First-principles data

Task: estimate the OFR2 result for Hf₆NbC₇ [No. 166].
Answer: DOS within ~0.4 eV of EF 0.194 states/eV per atom

Q: What does r2SCAN meta-GGA give for a neutral Ce monovacancy (20-fold site) in CeNiB₄ [No. 139] (24-atom host supercell)?
A: The DOS within ~0.4 eV of EF is 0.732 states/eV per atom.